| crystal | symmetry | system | method | remark | result |
|---|---|---|---|---|---|
| BaCO3 | Pmmn | interstitial Cu, in the growth that favours it most | r²SCAN with HSE06 band edges | further charges may be stable | formation energy with Fermi level at valence band top (charge +2) -0.98 eV; formation energy with Fermi level at valence band top (charge +1) 0.21 eV |
| GaAs | - | interstitial K atom, in the growth that favours it most | r²SCAN with HSE06 band edges | - | formation energy with Fermi level at valence band top (charge +1) 2.59 eV |
| rhombohedral LaOF | R-3m | O on F's site, in the growth that favours it most | r²SCAN with HSE06 band edges | - | formation energy with Fermi level at valence band top (charge 0) 0.94 eV; formation energy with Fermi level at valence band top (charge -1) 2.17 eV |
| LaTa<sub>3</sub>O<sub>9</sub> | C2/m | Ta-site W, site 4i at 0.25 0 0.73, in the growth that favours it most | r²SCAN with HSE06 band edges | further charges may be stable | formation energy with Fermi level at valence band top (charge +1) -2.96 eV; formation energy with Fermi level at valence band top (charge 0) 0.25 eV; formation energy with Fermi level at valence band top (charge -1) 4.25 eV |
| Hf<sub>2</sub>(CN<sub>2</sub>)N<sub>2</sub> | P-3m1 | Hf-site Ni, in equilibrium with the phases into which the crystal would decompose | r²SCAN with HSE06 band edges | - | formation energy with Fermi level at valence band top (charge +2) 3.00 eV; formation energy with Fermi level at valence band top (charge +1) 3.25 eV; formation energy with Fermi level at valence band top (charge 0) 3.67 eV; formation energy with Fermi level at valence band top (charge -1) 4.74 eV; formation energy with Fermi level at valence band top (charge -2) 6.28 eV; formation energy with Fermi level at valence band top (charge -3) 9.28 eV |
| Na<sub>2</sub>HfSi<sub>2</sub>O<sub>7</sub> | P-1 | Hf-site Nb, in the growth that favours it most | r²SCAN with HSE06 band edges | - | formation energy with Fermi level at valence band top (charge +1) -3.63 eV; formation energy with Fermi level at valence band top (charge 0) 0.55 eV; formation energy with Fermi level at valence band top (charge -1) 6.03 eV; formation energy with Fermi level at valence band top (charge -2) 13.05 eV |
| 9R perovskite BaSiO<sub>3</sub> | - | Si-site Al, site 6c at 0 0 0.38, in the growth that favours it most | r²SCAN with HSE06 band edges | further charges may be stable; Its formation energy is below zero at every Fermi level, so either the crystal takes up this defect in bulk, or a competing phase that would limit it isn't listed | formation energy with Fermi level at valence band top (charge 0) -0.28 eV; formation energy with Fermi level at valence band top (charge -1) 0.71 eV |
| delafossite AgScO<sub>2</sub> | R-3m | Ag interstitial, in equilibrium with the phases into which the crystal would decompose | r²SCAN with HSE06 band edges | - | formation energy with Fermi level at valence band top (charge +1) 0.51 eV |